[r²SCAN+rVV10] clean α-Al2O3(0001) surface, surface Al atom (bonded to 3 O, and to Se of the adsorbate; 0.6 Å above the adsorbate-free surface's top heavy atom) beside reacted H2Se (split into HSe (on Al) and H (on O)), adsorption density 0.73 nm⁻² (remark: other products may be lower): smallest bond length d(Al–O) = 1.72 Å, largest bond length d(Al–O) = 1.89 Å, substrate–adsorbate bond distance d(Al–Se) = 2.35 Å